Calculations on the (111) surface of diamond-cubic Ge in Fd-3m (13.1 Å film, hydrogen-capped) with LDA yield a surface energy relative to the bulk and H2 molecules of 0.171 J/m². With PBE, we obtain for the (110) surface of zinc-blende SiGe in F-43m (15.8 Å film, hydrogen-capped) a surface energy relative to the bulk and H2 molecules of 0.224 J/m².